Computed values

With r2SCAN+rVV10, we obtain for the reaction Si-O + HCl → Si-Cl + H-O of one molecule with one Si-O bond in densified form of amorphous SiO2 (at one 1.65 Å bond picked for a low product, with the attacked Si bonded to 4 O, and the leaving O to 2 Si at an angle of 123° to the bond, before the molecule comes) (remark: the glass is a bond-switching model) a net Bader charge of the silicon atom under attack of 3.26 e and a net Bader charge on the departing O of -1.62 e.

With r2SCAN, we obtain for one S atom captured by the C monovacancy in WC (tungsten carbide) (P-6m2) (S next to 6 W and 8 C) (remark: rough, from a coarse k-mesh) a V_rel of 7.4 Å3.

Calculations on the oxygen-zinc pair (O_{i}–Zn_{Si}) in Si (silicon) (net spin 0 μB at charge 0 and 1 μB at charge -1, in a metastable form at charge 0) with DD-r2SCAN (remark: such barriers missed their lab check, and real ones can be far lower) yield a ΔEb for e⁻ capture (Marcus), initial charge state 0 of 0.04 eV and an Eb (Marcus), hole capture, q = -1 of 0.09 eV.

With r2SCAN+rVV10//rev-vdW-DF2, we obtain for the dissociation of adsorbed Ni(CO)4 into adsorbed Ni(CO)3 and CO on mixed Ni/Si-terminated NiSi(111) precovered with 7.8 nickel atoms per nm² (1.16 nm² cell) (remark: the same calculation in rev-vdW-DF2 missed its lab check on clean surfaces' barriers; the saddle is mainly another motion than the bond's breaking; the clean surface's value is doubtful) a ΔΔE_TS (covered − clean, each vs. gas phase) of -1.87 eV.

With optB86b-vdW on r2SCAN geometries, we obtain for calcium diffusing by the vacancy mechanism in Ti2N (dititanium nitride) (P42/mnm) (on Ti's site, paired with a vacancy of Ti) (remark: not checked against measurements; activation energies built on it missed their lab check) an energy barrier for migration parallel to [001] of 2.30 eV, an Em (3D), upper bound of 2.46 eV and a highest saddle-point energy for solute jumps, relative to the most stable solute–vacancy pair of 0.59 eV.

Calculations on osmium substituting for zinc in ZnO (zinc oxide) (charge +1, spin 3/2, about Cs symmetry, nucleus: O with 4 Zn at 1.97 to 1.98 Å, 3.44 Å from the atom with the most spin) with HSE06 (remark: the ground state is unsure) yield a site-projected net spin of p character (PAW sphere) of 0.017 electrons.

With HISS, we obtain for an N vacancy near the interface of Al0.5Ga0.5N strained in-plane to the GaN(0001) lattice (0.9 Å into the GaN from interface 2, the N face, (000-1), of GaN against Al0.5Ga0.5N, at a site bonded to 1 Al + 3 Ga) (remark: one site in one model; the same calculation in HSE06 missed its lab check) a (+3/+1) charge transition level above the VBM of GaN of 0.95 eV, a (+1/0) charge transition level above the VBM of GaN of 3.68 eV and a (0/-1) charge transition level above the VBM of GaN of 3.85 eV.

Calculations on the 12 O atoms (those within 4 Å of the defect) at an O vacancy (charge +2; the missing O was bonded to 2 In and 2 Zn; nearest metals In at 1.8 Å, Zn at 2.0 Å, Zn at 2.3 Å, In at 3.0 Å and Ga at 3.3 Å) in amorphous In-Ga-Zn oxide (In:Ga:Zn = 2:3:1) with r2SCAN (remark: not checked against measurements; a learned potential made the glass; without the cell's charged background, about 0.2 eV higher per unit of positive charge) yield a mean initial-state chemical shift in O 1s binding energy with respect to the same sites in the defect-free host of -0.16 eV.

With r2SCAN on r2SCAN+rVV10 geometries, we obtain for a Cl atom (bonded to Si, and to Ti of the surface; one of 2 alike) of intact adsorbed SiCl2 on clean (001) face of TiSi2 in the C54 structure (coverage 0.64 per nm²) (remark: the thin slab distorts; the surface is metastable, as it has a lower form; at best metastable, as a reacted form is lower) a ground-state QTAIM charge of Cl of -0.76 e, a Bader charge of Cl with the core hole (hole charge included) of -0.12 e and a core-hole-induced increase in the adsorbate's Bader electron count (overestimates CT) of 0.89.

Calculations on the ligand transfer F* + B(CH3)3 → CH3* + BF(CH3)2, which hands CH3 to a top La atom (originally bonded to 9 F) on LaF3(0001) (1.33 nm² cell) with r2SCAN+rVV10 yield a ΔZPE of adsorption before reaction of 0.09 eV and a zero-point energy correction to the reaction energy, from separated reactants to separated products of -0.03 eV.

With r2SCAN+rVV10, we obtain for a regular Ga-O bond in the near-interface region of Al2O3 on the (0001) surface of GaN (0.1 Å into the amorphous Al2O3 from interface 1, the Ga face, (0001), of GaN against Al2O3, total charge 0, reaction: Ga-O + H2O → Ga-OH + H-O) (remark: one path at one site in one model; an end point may not be fully relaxed; not checked against measurements) an EFS − EIS of 0.03 eV.

Calculations on the gas-phase reaction TiBr(OMe)3 → Ti(OMe)3 + Br with a collision-limit estimate on r2SCAN-D4//PBE0-D3(BJ) (remark: not checked against measurements) yield an upper-limit estimate of log10(k∞ / s⁻¹) at T = 200 °C of -24.2, an upper-limit estimate of log10(k∞ / s⁻¹) at T = 300 °C of -16.9 and an upper-limit estimate of log10(k∞ / s⁻¹) at T = 400 °C of -11.8.